With HSE06 on r²SCAN geometries, we obtain for interstitial Cu at the 90° Shockley partial in Si (Fd-3m) (Burgers vector 1/6⟨112⟩, line along ⟨110⟩, glide plane (111), core structure: glide set, with the double-period reconstruction, one defect per 15.4 Å of line) (remark: not checked against measurements) a most stable charge state (at the core, Fermi level at mid-gap) of 1 e, a most stable charge state (in the bulk, Fermi level at mid-gap) of 1 e and a transition level above the bulk valence band (+1/0, in the bulk) of 1.05 eV.

Calculations on Ni substituting for Si at the 30° Si-core basal Shockley partial in SiC (P6_3mc) (4H polytype, Burgers vector 1/3⟨1-100⟩, line along ⟨11-20⟩, glide plane (0001), core structure: glide set, with its core atoms paired along the line, one defect per 12.3 Å of line) with HSE06 on r²SCAN geometries (remark: not checked against measurements) yield a most stable charge state (at the core, Fermi level at mid-gap) of 0.00 e, a most stable charge state (in the bulk, Fermi level at mid-gap) of -1 e, a transition level above the bulk valence band (0/-1, at the core) of 1.62 eV, a transition level above the bulk valence band (+1/0, in the bulk) of 0.40 eV, a transition level above the bulk valence band (0/-1, in the bulk) of 0.82 eV and a transition level above the bulk valence band (-1/-2, in the bulk) of 2.28 eV.